DFT results

Task: estimate the r²SCAN+rVV10 result for tetrakis(dimethylamido)hafnium adsorbed on a full inhibitor layer of butylamine (bound by BuNH2 → C4H10N* + ½ H2; 2.5 per nm²) on clean Ru(0001) surface (1.57 nm² cell).
Answer: shortest distance from the molecule's H to the surface's Ru 2.82 Å, height of the precursor's Hf above the undisturbed layer's top heavy atom 1.6 Å and net Bader charge of the adsorbed molecule -0.02 e